Q: What does harmonic transition-state theory on RPBE//rev-vdW-DF2 give for the surface reaction SiH2Br2* → SiH2Br* + Br* over ZrSi2(021), Si-terminated, axes c < a < b (remark: the saddle is mainly another motion than the bond's breaking)?
A: The log10 of the backward rate constant in s⁻¹ (300 °C, per site at unit coverages) is -2.4 and the log10 of the reaction probability per collision from the gas (300 °C) is -9.2.

Task: estimate the harmonic transition-state theory on RPBE//rev-vdW-DF2 result for the reaction Ru(Me-amd)* → Ru* + Me-amd* on Ru(10-15) precovered with 13.3 O per nm² (1.35 nm² cell, Me-amd: N,N'-dimethylacetamidinate) (remark: the layer rearranges into a higher form than its reference, and a lower one may exist; the search may have missed a lower arrangement of the layer; no saddle, and the path may rise further; may be too fast, as any rise to the separated fragments isn't counted).
Answer: log10 of the backward rate constant in s⁻¹ (300 °C, per site at unit coverages) 12.1

Q: What does harmonic transition-state theory on optB88-vdW//rev-vdW-DF2 give for the reaction MoHCp2* → MoCp2* + H* on Si-terminated Mo3Si(110) (remark: the same calculation in rev-vdW-DF2 missed its lab check on barriers; an adsorbate's ring lies on the surface, and has nearly left its metal)?
A: The log10 of the backward rate constant in s⁻¹ (300 °C, per site at unit coverages) is 11.5.

Q: What does harmonic transition-state theory on optB88-vdW//rev-vdW-DF2 give for the reaction RhCp(CO)2* → RhCp(CO)* + CO* on Rh(100) (remark: the same calculation in rev-vdW-DF2 missed its lab check on barriers; a ligand is bound by another atom than usual; an adsorbate's ring lies on the surface, and has nearly left its metal)?
A: The log10 of the backward rate constant in s⁻¹ (300 °C, per site at unit coverages) is 8.3.

Q: What does harmonic transition-state theory on rev-vdW-DF2 give for the NiCl2* → NiCl* + Cl* step on Ni-terminated δ-Ni2Si(100), indexed with b < a < c, at an H precoverage of 11.5 nm⁻² (supercell area of 1.05 nm²) (remark: this method missed its lab check on clean surfaces' barriers; the layer rearranges into a higher form than its reference, and a lower one may exist)?
A: The log10 of the backward rate constant in s⁻¹ (300 °C, per site at unit coverages) is 4.6.

Task: estimate the harmonic transition-state theory on optB88-vdW//rev-vdW-DF2 result for the reaction TaHCp2* → TaH(Cp)* + (Cp)* on N-terminated ε-TaN(10-11) (remark: the same calculation in rev-vdW-DF2 missed its lab check on barriers).
Answer: log10 of the backward rate constant in s⁻¹ (300 °C, per site at unit coverages) 2.5

Q: What does harmonic transition-state theory on r²SCAN+rVV10//rev-vdW-DF2 give for the step NH3* + O* → NH2* + OH* on NiAl(100) with Al termination (remark: the same calculation in rev-vdW-DF2 missed its lab check on barriers)?
A: The log10 of the backward rate constant in s⁻¹ (300 °C, per site at unit coverages) is 8.2.

Q: What does harmonic transition-state theory on RPBE//rev-vdW-DF2 give for the surface reaction SiHBr3_ads → SiHBr2_ads + Br_ads on single-crystal W(110) (remark: it probably has a faster way to split)?
A: The log10 of the backward rate constant in s⁻¹ (300 °C, per site at unit coverages) is -14.1 and the log10 of the reaction probability per collision from the gas (300 °C) is -8.2.

Q: What does harmonic transition-state theory on RPBE//rev-vdW-DF2 give for the reaction CHCHCHCC* + O* → CCHCHCC* + OH* on Ir(100)?
A: The log10 of the backward rate constant in s⁻¹ (300 °C, per site at unit coverages) is 10.1.

Q: What does harmonic transition-state theory on RPBE//rev-vdW-DF2 give for the surface reaction Mo(NH2)(CO)4(ads) → Mo(NH2)(CO)3(ads) + CO(ads) on Mo/N-terminated β-Mo2N(001) (remark: the barrier may be far too high, as the path may not begin at the reactant's lowest pose)?
A: The log10 of the backward rate constant in s⁻¹ (300 °C, per site at unit coverages) is 12.7.

Task: estimate the harmonic transition-state theory on optB88-vdW//rev-vdW-DF2 result for the reaction Cu(hfac)(cod)* → Cu(CF3C(O)CC(CF3)O)(cod)* + H* on Al/Cu-terminated η2-CuAl(001) (axes b < c < a) (cod: 1,5-cyclooctadiene, hfac: hexafluoroacetylacetonate) (remark: the same calculation in rev-vdW-DF2 missed its lab check on barriers; it probably has a faster way to split).
Answer: log10 of the backward rate constant in s⁻¹ (300 °C, per site at unit coverages) -2.3 and log10 of the reaction probability per collision from the gas (300 °C) 0.0

Task: estimate the harmonic transition-state theory on RPBE//rev-vdW-DF2 result for the reaction N2* → 2 N* on Al/Cu-terminated θ-CuAl2(101) (remark: the surface itself rearranges).
Answer: log10 of the backward rate constant in s⁻¹ (300 °C, per site at unit coverages) -10.8

Task: estimate the harmonic transition-state theory on RPBE//rev-vdW-DF2 result for the reaction Zn(Me-amd)(C2H5)* → Zn(Me-amd)* + C2H5* on Co(0001) (Me-amd: N,N'-dimethylacetamidinate) (remark: an earlier saddle may be higher; a reactant or product has no intact minimum).
Answer: log10 of the backward rate constant in s⁻¹ (300 °C, per site at unit coverages) -2.8

Task: estimate the harmonic transition-state theory on RPBE//rev-vdW-DF2 result for SiH2I2* → SiHI2* + H* on a RuSi(110) slab (CsCl type, Ru/Si-terminated) with a preadsorbed I coverage of 5.1 nm⁻² (supercell area of 0.97 nm²) (remark: the layer rearranges into a higher form than its reference, and a lower one may exist).
Answer: log10 of the backward rate constant in s⁻¹ (300 °C, per site at unit coverages) 7.4

Q: What does harmonic transition-state theory on rev-vdW-DF2 give for the surface reaction SiBrCl(ads) → SiCl(ads) + Br(ads) on ScSi(010) with mixed Sc/Si termination (c < a < b) (remark: this method missed its lab check on barriers; a bond is so stretched that an adsorbate may be little more than its pieces; the saddle is mainly another motion than the bond's breaking)?
A: The log10 of the backward rate constant in s⁻¹ (300 °C, per site at unit coverages) is 1.8.

Q: What does harmonic transition-state theory on r²SCAN+rVV10//rev-vdW-DF2 give for ZnI* + * → Zn* + I* on Mo(110), with * a surface site (remark: the same calculation in rev-vdW-DF2 missed its lab check on barriers)?
A: The log10 of the backward rate constant in s⁻¹ (300 °C, per site at unit coverages) is 9.6.

Task: estimate the harmonic transition-state theory on rev-vdW-DF2 result for the reaction Hf(cyclo[CCHCHCHCH])Cl3* → HfCl3* + cyclo[CCHCHCHCH]* on Si-terminated HfSi(210) (axes b < c < a) (remark: this method missed its lab check on barriers; the saddle has no imaginary mode on a rigid slab).
Answer: log10 of the backward rate constant in s⁻¹ (300 °C, per site at unit coverages) 8.8

Task: estimate the harmonic transition-state theory on RPBE//rev-vdW-DF2 result for the reaction Al(CH3)3* → Al(CH3)2* + CH3* on Al/Rh-terminated RhAl(110) precovered with 3.0 PF3 per nm² (1.01 nm² cell).
Answer: log10 of the backward rate constant in s⁻¹ (300 °C, per site at unit coverages) 5.2 and log10 of the reaction probability per collision from the gas (300 °C, if the layer doesn't block it) -10.8

Q: What does harmonic transition-state theory on r²SCAN+rVV10//rev-vdW-DF2 give for the reaction TiCpCl3* + H* → TiCpCl2* + HCl* on Si/Ti-terminated Ti5Si3(0001) (remark: the same calculation in rev-vdW-DF2 missed its lab check on barriers; run without spin, with rev-vdW-DF2's change with spin added; the program warned about an electronic state; an adsorbate's ring lies on the surface, and has nearly left its metal; the path's real top is probably higher; only an estimate, as no saddle converged)?
A: The log10 of the backward rate constant in s⁻¹ (300 °C, per site at unit coverages) is 7.7.

Task: estimate the harmonic transition-state theory on RPBE//rev-vdW-DF2 result for SiH2Cl2* dissociation to SiH2Cl* + Cl* over Si-precovered, Si-terminated tetragonal WSi2(112) (14.5 adatoms/nm²) (supercell area of 1.24 nm²) (remark: the surface itself rearranges; the layer rearranges into a lower form than its reference; the search may have missed a lower arrangement of the layer).
Answer: log10 of the backward rate constant in s⁻¹ (300 °C, per site at unit coverages) -3.6 and log10 of the reaction probability per collision from the gas (300 °C) -9.2

Task: estimate the harmonic transition-state theory on optB88-vdW//rev-vdW-DF2 result for the reaction Si3H8* + F* → SiH3SiH2SiH2* + HF* on Si-terminated PtSi(011) (axes b < a < c) precovered with 5.1 F per nm² (supercell area of 1.58 nm²) (remark: the same calculation in rev-vdW-DF2 missed its lab check on clean surfaces' barriers).
Answer: log10 of the backward rate constant in s⁻¹ (300 °C, per site at unit coverages) 0.4

Q: What does harmonic transition-state theory on r²SCAN+rVV10//rev-vdW-DF2 give for the reaction SiBr3N(CH3)2* → SiBr2N(CH3)2* + Br* on Si/Ti-terminated C54-TiSi2(131) (axes a < b < c) (remark: the same calculation in rev-vdW-DF2 missed its lab check on barriers; a bond is so stretched that an adsorbate may be little more than its pieces; no saddle was found on the path)?
A: The log10 of the backward rate constant in s⁻¹ (300 °C, per site at unit coverages) is -9.6.

Task: estimate the harmonic transition-state theory on rev-vdW-DF2 result for the reaction SiH3Cl* → SiH2Cl* + H* on Si-terminated IrSi(011) (axes b < a < c) precovered with 5.1 F per nm² (1.57 nm² cell) (remark: this method missed its lab check on clean surfaces' barriers).
Answer: log10 of the backward rate constant in s⁻¹ (300 °C, per site at unit coverages) 1.8

Task: estimate the harmonic transition-state theory on RPBE//rev-vdW-DF2 result for the reaction AlH(CH3)2* → AlH(CH3)* + CH3* on Al-terminated RuAl(100) precovered with 2.5 (EtCp) per nm² (supercell area of 1.61 nm²) (remark: the layer rearranges into a higher form than its reference, and a lower one may exist; the barrier may be too high, as the path starts above the reactants' lowest state; the search may have missed a lower arrangement of the layer; the barrier may be too low, as DFT didn't follow the whole path).
Answer: log10 of the backward rate constant in s⁻¹ (300 °C, per site at unit coverages) 2.5